Computed values

compound & symmetry & theory & elastic stiffness coefficient c44 [GPa] & Voigt-Reuss-Hill Poisson ratio ν_VRH & longitudinal sound speed in the polycrystalline material [km/s] & S-wave velocity of the polycrystalline material [km/s] & Θ_D (elastic) [K] \\
\hline
PbSr2 & Fm-3m, #225 & DFT (LDA) & 13.91 & 0.257 & 3.087 & 1.765 & 170.0 \\
HfV4Mo3 & P4/mmm & PET-OMat-S (machine-learned potential) & 18.75 & 0.422 & 4.893 & 1.798 & 245.3 \\
Mg2Cd3SeTe4 & R3m & PET-MAD-S 1.6 (machine-learned potential) & 11.11 & 0.348 & 3.380 & 1.630 & 169.7 \\
CdPb3SnTe5 & R3m, #160 & PET-OMAD-S (machine-learned potential) & 26.95 & 0.322 & 2.852 & 1.461 & 154.2 \\
Hg8S3SeTe4 & P3m1, #156 & DFT-PBEsol & 10.60 & 0.377 & 2.847 & 1.266 & 136.4 \\
AlIrOsZr & F-43m, #216 & DFT-PBEsol & 122.1 & 0.283 & 5.409 & 2.975 & 396.8 \\
ordered BaGa0.5Al3.5 & P-4m2, #115 & SevenNet-0 (machine-learned potential) & 14.36 & 0.364 & 4.051 & 1.870 & 217.8 \\
GaRh2Zr & I4/mmm, #139 & PET-OMat-S (machine-learned potential) & 76.69 & 0.337 & 5.262 & 2.611 & 347.4 \\